MgCo6Si6 (magnesium cobalt silicide) [No. 191] by MACE-MPA-0 (machine-learned potential) => wavenumber of the lowest-lying optical phonon at the Brillouin zone centre (negative if imaginary) -51.96 cm⁻¹
Lu2PCl2Br [P2/m] by PET-OMat-S+D3(BJ) (machine-learned potential) => wavenumber of the lowest-lying optical phonon at the Brillouin zone centre (negative if imaginary) -55.97 cm⁻¹
fluorite-type nickel disilicide, +2.4% biaxial strain in the (001) plane by PBE => wavenumber of the lowest-lying optical phonon at the Brillouin zone centre (negative if imaginary) 282.8 cm⁻¹
ordered SnS1.75Se0.25 [No. 156] by PET-MAD-S 1.6+D3(BJ) (machine-learned potential) => wavenumber of the lowest-lying optical phonon at the Brillouin zone centre (negative if imaginary) 19.03 cm⁻¹
ordered BaZr0.5Ti0.5O3 [No. 99], -2% biaxial strain in the (110) plane by PET-OMAD-S (machine-learned potential) => wavenumber of the lowest-lying optical phonon at the Brillouin zone centre (negative if imaginary) 82.28 cm⁻¹
half-Heusler TiCoSb [F-43m], +2.4% uniaxial strain along [110], other dimensions held by r2SCAN => wavenumber of the lowest-lying optical phonon at the Brillouin zone centre (negative if imaginary) 221.9 cm⁻¹, average high-frequency dielectric constant 18.77, static refractive index n(0) averaged over directions 4.332
BaMo2As2 (barium molybdenum arsenide) [No. 139] by optB88-vdW => wavenumber of the lowest-lying optical phonon at the Brillouin zone centre (negative if imaginary) 84.90 cm⁻¹
LaGe3 (lanthanum germanide) [No. 221] by MACE-MPA-0 (machine-learned potential) => wavenumber of the lowest-lying optical phonon at the Brillouin zone centre (negative if imaginary) -66.47 cm⁻¹
LaPb2NbO6 [P4/mmm] by SevenNet-0 (machine-learned potential) => wavenumber of the lowest-lying optical phonon at the Brillouin zone centre (negative if imaginary) -348.1 cm⁻¹
TiTaNb2N4 [P4/mmm] by PET-OMat-S (machine-learned potential) => wavenumber of the lowest-lying optical phonon at the Brillouin zone centre (negative if imaginary) -194.2 cm⁻¹
tetragonal BTO [No. 99], +1.5% biaxial strain in the (001) plane, other dimensions held by PBEsol => wavenumber of the lowest-lying optical phonon at the Brillouin zone centre (negative if imaginary) -201.3 cm⁻¹, average high-frequency dielectric constant 6.272, static refractive index n(0) averaged over directions 2.504; vs measured: unstrained BaTiO3 (P4mm): electronic permittivity 5.76 (approximate, square of visible refractive index 2.4), refractive index 2.4 (average index)
BaHgS2 (barium mercury sulfide) [No. 166] by r2SCAN => wavenumber of the lowest-lying optical phonon at the Brillouin zone centre (negative if imaginary) 59.23 cm⁻¹
Mg3S2Se [No. 156] by PBEsol => wavenumber of the lowest-lying optical phonon at the Brillouin zone centre (negative if imaginary) 53.48 cm⁻¹, average high-frequency dielectric constant 4.338, static refractive index n(0) averaged over directions 2.083, birefringence (ne − no) -0.005
ordered Hf0.5Ti0.5O2 [No. 119], +1.5% biaxial strain in the (001) plane by PBE => wavenumber of the lowest-lying optical phonon at the Brillouin zone centre (negative if imaginary) -195.5 cm⁻¹, average high-frequency dielectric constant 5.428, static refractive index n(0) averaged over directions 2.330, birefringence (ne − no) -0.139; vs measured: Hf0.5Ti0.5O2 (orthorhombic, Pbcn): refractive index 2.08 (film, at 550 nm, as deposited, XPS Hf:Ti 0.48:0.52)
ordered Cs0.5Na0.5F [No. 166] by SevenNet-0 (machine-learned potential) => wavenumber of the lowest-lying optical phonon at the Brillouin zone centre (negative if imaginary) 62.64 cm⁻¹
Pt2CuAl2 intermetallic [No. 156] by EAM (force field) => wavenumber of the lowest-lying optical phonon at the Brillouin zone centre (negative if imaginary) 53.14 cm⁻¹
anatase TiO2 [I41/amd], -2% biaxial strain in the (100) plane by Buckingham (force field) => wavenumber of the lowest-lying optical phonon at the Brillouin zone centre (negative if imaginary) 221.6 cm⁻¹
wurtzite indium(III) nitride by r2SCAN => wavenumber of the lowest-lying optical phonon at the Brillouin zone centre (negative if imaginary) 86.11 cm⁻¹
SnSiGe [No. 8], +1.6% biaxial strain in the (100) plane, other dimensions held by GFN1-xTB (tight binding) => wavenumber of the lowest-lying optical phonon at the Brillouin zone centre (negative if imaginary) 50.20 cm⁻¹
Mn2FeZnC (manganese iron zinc carbide) [No. 123] by MACE-MPA-0 (machine-learned potential) => wavenumber of the lowest-lying optical phonon at the Brillouin zone centre (negative if imaginary) 137.2 cm⁻¹
GaB2N2P [No. 156] by PBEsol => wavenumber of the lowest-lying optical phonon at the Brillouin zone centre (negative if imaginary) 165.4 cm⁻¹
PbMgSSe [No. 160] by PET-OMAD-S (machine-learned potential) => wavenumber of the lowest-lying optical phonon at the Brillouin zone centre (negative if imaginary) 71.88 cm⁻¹
Cu4OS [No. 215], -2% uniaxial strain along [111] by PBEsol => wavenumber of the lowest-lying optical phonon at the Brillouin zone centre (negative if imaginary) -26.47 cm⁻¹
Sc3C2Br [No. 164] by r2SCAN => wavenumber of the lowest-lying optical phonon at the Brillouin zone centre (negative if imaginary) 82.11 cm⁻¹